r2SCAN meta-GGA gives the (110) surface of TaRh4Al5 (space group P4/mmm) (6.2 Å film) an average DOS within approximately ±0.2 eV of the Fermi level of 0.613 states/eV per atom.

DFT (PBEsol) predicts that a (110) thin film of NiPt2Y3 (roughly 12 Å in thickness, a {110} face of the cubic parent, outermost platinum substituted with iridium) has an average DOS within approximately ±0.2 eV of the Fermi level of 0.670 states/eV per atom.

HSE06 hybrid DFT gives the (10-11) surface of Zr6Mn7 (space group R-3m) (8.4 Å film) (remark: doubtful: the cells may be in different spin or electronic states, so their differences needn't come from the stated change) an average DOS within approximately ±0.2 eV of the Fermi level of 0.694 states/eV per atom.

r2SCAN meta-GGA predicts that the (010) surface of AuHfN (space group Pmmn) (10.1-Å-thick slab) (remark: doubtful) has an average DOS within approximately ±0.2 eV of the Fermi level of 0.256 states/eV per atom.

MS-B86bl gives the (010) surface of SnCu2Te3 (space group Imm2) (6.4-Å-thick slab) an average DOS within approximately ±0.2 eV of the Fermi level of 0.095 states/eV per atom.

HSE06 hybrid DFT gives the (110) surface of Ta2Ti (space group I4/mmm) (9.3-Å-thick slab) an average DOS within approximately ±0.2 eV of the Fermi level of 1.019 states/eV per atom.

MS0 predicts that the (11-20) surface of Hf2Mg3 (space group R-3m) (11.1-Å-thick slab) has an average DOS within approximately ±0.2 eV of the Fermi level of 0.690 states/eV per atom.

DFT-LDA predicts that the (101) surface of CoTi4Ge3 (space group I4/mcm) (11.0-Å-thick slab) has an average DOS within approximately ±0.2 eV of the Fermi level of 1.017 states/eV per atom.

r2SCAN+SOC gives InZnLa6 (space group I4/mmm) an average DOS within approximately ±0.2 eV of the Fermi level of 1.211 states/eV per atom.

DFT (PBEsol) gives the (110) surface of ZrMnRh2 (space group Fm-3m) (4.4 Å film) an average DOS within approximately ±0.2 eV of the Fermi level of 0.720 states/eV per atom, a spin polarisation in the vicinity of the Fermi level of -1.17 % and a highest spin magnetic moment among all atomic sites of 3.845 μ_B.

DFT-LDA gives the (110) surface of AlAu2 (space group Fm-3m) (17.0-Å-thick slab) an average DOS within approximately ±0.2 eV of the Fermi level of 0.354 states/eV per atom.

r2SCAN meta-GGA predicts that the (010) surface of Pt3SSe3Te2 (space group Cm) (5.8 Å film) has an average DOS within approximately ±0.2 eV of the Fermi level of 0.347 states/eV per atom.